First-principles data

Calculations on the etch step HBr(g) → Br (on 1 Hf) + H (on 1 O), with the surface's H-O formed, and O-H parted (HBr splitting its H-Br bond, starting over Hf and O) on hydroxylated monoclinic HfO2(-111), with 2.3 terminal OH and 2.3 bridging OH per nm² (1.31 nm² cell) with ωB97M-V//r2SCAN+rVV10 (remark: not checked against measurements) yield an adsorption energy before reaction (negative if bound) of -0.55 eV and a reaction energy (from the separated reactants to the product) of -1.72 eV.